tetragonal rhodium zinc telluride Rh2ZnTe (P4/nmm, #129), (001) surface
functional: RPBE
remark: on (001), next to Rh
RPBE activation energy for H2 dissociation from the gas phase: 1.70 eV
RPBE energy of the H2 dissociation transition state relative to the gas-phase molecule and clean surface: 1.70 eV
RPBE energy of H2 fragments coadsorbed on neighboring sites: 0.19 eV

orthorhombic barium iridium oxide Ba4Ir3O10 (Cmce, #64)
functional: DFT (r2SCAN)
elongation of the Wulff polyhedron: 1.02
flatness of the equilibrium crystal habit: 1.23
area fraction of the dominant facet family in the Wulff shape: 38 %
average surface energy of the equilibrium crystal shape: 0.87 J/m2
E_f of a 5 nm nanoparticle: -1.866 eV per atom
equilibrium morphology sphericity: 0.93

cubic vanadium nickel aluminum boride VNi20Al2B6 (Fm-3m, #225), (111) surface
functional: DFT (r2SCAN)
remark: on (111), next to Ni
kinetic barrier to dissociative adsorption of H2O gas with the r2SCAN meta-GGA: 0.09 eV
energy barrier for H2O dissociation from the molecularly adsorbed state (r²SCAN): 0.83 eV
r2SCAN TS energy for H2O dissociation relative to the gas-phase molecule and clean surface: 0.09 eV
energy of dissociatively adsorbed H2O with adjacent fragments, using the r²SCAN functional: -0.48 eV

monoclinic cesium thallium gallium sulfide CsTlGa2S4 (C2/c, #15)
functional: the study of doping limits (r2SCAN, against HSE06's band edges)
CBM energy minus n-type Fermi-level pinning energy: 0.93 eV

trigonal As16La21Te8 (P-3m1, #164)
functional: r2SCAN+rVV10
crystallographic density D_x: 5.80 g/cm^3
E_compound − E_competing phases: 72 meV per atom
cohesive energy: 5.27 eV per atom
DOS at the Fermi level: 0.19 per eV per atom

rhombohedral ordered Mg0.5Hg0.5Te (R-3m, #166), neutral vacant mercury site (VHg), mercury chemical potential at its upper limit
functional: r2SCAN+rVV10
E_f: 0.57 eV

orthorhombic cesium copper aluminum telluride CsCuAl2Te4 (Ima2, #46)
functional: r2SCAN+rVV10
volume per atom: 36.8 Å^3/atom

tetragonal C5N18Na2Th8 (I4/mmm, #139)
functional: hybrid DFT (HSE06)
theoretical band-gap energy: 2.22 eV

monoclinic Ge4Nb16RbTe16 (Pm, #6)
functional: r2SCAN+rVV10
G-modulus: 15 GPa
Young modulus: 38 GPa

trigonal bismuth aluminum telluride BiAl3Te6 (P-31m, #162)
functional: r2SCAN+rVV10
B_0: 29 GPa

tetragonal mercury zinc tin phosphide HgZnSn2P4 (I-4, #82)
functional: r2SCAN+rVV10
magnetization M: 0.00 μB/atom

monoclinic copper vanadium oxide CuV3O9 (C2/c, #15)
functional: DFT (r2SCAN)
highest magnetic moment on any atom: 1.03 μ_B
μ_0M_s: 0.00 T
magnetic energy difference ΔE = E_other − E_FM (lowest-energy other order): -31 meV per magnetic atom